Ga$_{3}$ZnCu$_{4}$ (R-3m) was studied in r2SCAN meta-GGA, where its density of states within about 0.2 eV of the Fermi level equals 0.265 states/eV per atom.
Within DFT (PBEsol), Zr3Pd5 (P4/mmm) (on the lattice of Ti3Pd5) is found to have a density of states within about 0.2 eV of the Fermi level of 0.544 states/eV per atom.
NbTi$_{3}$Si$_{2}$ (Fmm2) was studied in DFT (PBEsol) (remark: doubtful: the average over energy may be far from the value at the Fermi level itself, and can even change the other way), where its density of states within about 0.2 eV of the Fermi level equals 0.546 states/eV per atom.
Within DFT-LDA, Ga$_{4}$As$_{3}$N (Pm-3m) (remark: doubtful) is found to have a density of states within about 0.2 eV of the Fermi level of 0.500 states/eV per atom.